Within PBEsol+SOC, AlFeRuRe (F-43m) (at the lattice parameters of MnRuFeAl) is found to have a mean density of states in a window of roughly ±0.2 eV centred on EF of 0.952 states/eV per atom, a largest atomic spin magnetic moment of 1.178 Bohr magnetons and a max. abs. orbital moment on a single atom of 0.056 Bohr magnetons. Within PBEsol, Zn4PdPt5 (P4/mmm) is found to have a mean density of states in a window of roughly ±0.2 eV centred on EF of 0.433 states/eV per atom. Sn6AuNi (R-3) was studied in PBEsol, where its mean density of states in a window of roughly ±0.2 eV centred on EF equals 0.423 states/eV per atom. Within PBEsol, Pt7Au2 (P-31m) is found to have a mean density of states in a window of roughly ±0.2 eV centred on EF of 1.319 states/eV per atom, a polycrystalline shear modulus in the Voigt-Reuss-Hill approximation of 59.99 GPa, an E_VRH of 167.1 GPa, a c11 of 372.6 GPa, a c12 of 210.5 GPa and a c13 of 203.6 GPa. CrTi3C2N2 (P3m1) was studied in r2SCAN+rVV10, where its mean density of states in a window of roughly ±0.2 eV centred on EF equals 0.592 states/eV per atom. Within LAK, Nb3Ir2 (P4/mmm) is found to have a mean density of states in a window of roughly ±0.2 eV centred on EF of 0.888 states/eV per atom. Within optB88-vdW, Sn3GaMg4Ba2 (P-4m2) (+0.5% uniaxial deformation along [001]) is found to have a mean density of states in a window of roughly ±0.2 eV centred on EF of 0.374 states/eV per atom. Within LDA, AgAu6Fe2 (C2/m) is found to have a mean density of states in a window of roughly ±0.2 eV centred on EF of 1.018 states/eV per atom, a spin polarisation of the electronic states near the Fermi level of -71.51 % and a largest atomic spin magnetic moment of 2.918 Bohr magnetons.